Simulation summary

HfZrO4 (Pc), C on O's site next to La on Zr's site, an ordered alloy, in its lowest form at each charge; r²SCAN (remark: not checked against measurements); trace of the relaxation volume tensor for q = +1, E_F at the VBM: 16.0 Å³; trace of the relaxation volume tensor for q = +1, E_F at the CBM: 18.1 Å³; sensitivity of the defect formation energy to biaxial tensile strain in the (001) plane, charge state +1, electron chemical potential at the VBM: -390 meV/%; strain derivative of the defect formation energy under uniaxial tension along [100], charge state +1, Fermi level at the VBM: -243 meV/%
CH3CH2I(a) → C2H5(a) + I(a) on the Ir(111) surface with a preadsorbed iodine density of 4.8 atoms/nm², surface cell area 1.03 nm²; rev-vdW-DF2 (remark: further bonds break past the saddle); carbon-iodine distance in the activated complex (bond being broken): 2.70 Å; magnitude of the TS imaginary frequency with the slab atoms held fixed: 121 cm⁻¹; net Bader charge on the adsorbate in the activated complex: 0.17 e; ZPE correction to E_a,fwd: -0.15 eV
aqueous acid attack by H3O⁺ on cluster-modeled InN (InCl2(H2O)-NH2) with hydrolytic In-N bond rupture, hydrolysis in 1 M etchant with 3 extra explicit solvent waters; LC-ωPBE-D3(BJ)/SMD//B3LYP-D4 (remark: this method missed its lab check; includes the metal's uptake of water; the metal may hold too few waters); G(product complex) − G(separated reactants) at 25 °C: -9.0 kJ/mol
diamond cubic Si, substitutional Ge impurity paired with a substitutional Se impurity, charge +1, spin 1/2, about C3v symmetry, nucleus: Si with 4 Si at 2.36 Å, 8.13 Å from the atom with the most spin, mean of 6 alike; HSE (remark: probably depends on the cell's size; the isotropic part lacks core polarization); Si-29 contact hyperfine constant: -12.4 MHz; anisotropic ²⁹Si hyperfine constant b (A∥ = a + 2b): -0.34 MHz
cubic Mo3Si (#223), B bound to the Mo vacancy, B with 2 Si and 6 Mo neighbors, incl. vacancy formation, μ_B from B2H6 with H2 released, μ_Mo from pure Mo; PBEsol on rescaled r2SCAN geometries (remark: not checked against measurements); solution energy without ZPE correction: 2.32 eV; energy of dissolution (r2SCAN ZPVE included): 1.95 eV
the gas-phase ion-pair formation e⁻ + Fe(C6H6)(C4H6) → Fe(C4H6)⁻ + C6H6⁺ + e⁻, ligand: butadiene; B2GP-PLYP-D3(BJ)//ωB97X-D3(BJ) (remark: not checked against measurements; the double hybrid and the other functionals disagree; a ground state's spin is unsure); 0 K thermochemical threshold energy: 12.09 eV
cubic Sc2O3, Sc-site Al paired with Sc-site Zr, q = +1, Sc sites with Sc–O = 2.12 Å (×6) and Sc–O = 2.08–2.16 Å (×6), respectively; r²SCAN; QTAIM charge of a single Sc atom 4.3 Å away from the defect centre: 2.07 e; QTAIM charge of a single Sc atom 4.5 Å away from the defect centre: 2.07 e; QTAIM charge of a single Sc atom 5.2 Å away from the defect centre: 2.08 e
bare (111)-oriented palladium surface, O atom (in C6H5CoO; bonded to C) of the adsorbed product of the step CoCp(CO)2 → Co(C5H5)(CO)* + CO*, adsorbed at an areal density of 0.95/nm²; r2SCAN ΔSCF on r2SCAN+rVV10 geometries (remark: not checked against measurements; may be in another magnetic state; the product may have lower forms); ΔE_B(O 1s) + Φ(adsorbate-free surface), relative to gaseous (C5H5)Co(CO)2, O bonded to C: -2.60 eV; initial-state part of the O 1s shift (relative to O bonded to C in gaseous CoCp(CO)2, after adding the adsorbate-free surface's work function): 0.29 eV; final-state (screening) part of the O 1s shift (relative to O bonded to C in gaseous CoCp(CO)2, after adding the adsorbate-free surface's work function): -2.89 eV
[Bi(C2H3N3)(H2O)7]³⁺ + C2H3N3 ⇌ [Bi(C2H3N3)2(H2O)6]³⁺ + H2O in water, ligand, in any protonation state: 1,2,4-triazole; r2SCAN-D4/SMD//B3LYP-D4 with no outer waters (remark: the same calculation in ωB97M-V/SMD missed its lab check; the method's mean absolute error on like measurements is 10.1 log units); log10 of the association constant at 25 °C: -0.2
Zn2SnO4 (P4122) with Ti at 6.25% of the Sn positions and a dopant density of 7.7×10^20 cm^-3, periodically doped with neutral impurities, r2SCAN cell parameters from before doping, excluding SOC; r²SCAN (remark: not checked against measurements); free carriers per dopant in the host bands: 0.00
hexagonal Ti2AlC (#194), Be diffusing by the vacancy mechanism, Al-site substitutional–vacancy pair, vacancy also on the Al site; r²SCAN; net atomic charge of Be from Bader analysis, lowest-energy state: -0.69 e; magnetic moment of Be in the lowest-energy state: 0 μ_B; ground-state relaxation volume: -3.3 Å³; minimum Be-Ti distance in the ground state: 2.77 Å; minimum Be-Al distance in the ground state: 2.77 Å
bare, unpassivated (10-10) GaN, C atom (bonded to O and Mo, and to N of the surface) of intact adsorbed Mo(CO)6, adsorbed at an areal density of 1.01/nm²; PBEsol ΔSCF on r2SCAN+rVV10 geometries (remark: its lab check passed, but had no case like this; less sure, as electrons probably drifted into a level that the hole pulls down); C 1s core ionization energy (relative to the vacuum level of the surface with no adsorbate, calibrated using one experimental peak): 291.78 eV